First-principles data

- triclinic Mg₂ZnNiF₈ (P1̄): PBEsol volume per atom 11.2 Å3/atom
- orthorhombic Ni₆SnGeSe₈ (Imm2): PBEsol volume per atom 19.9 Å3/atom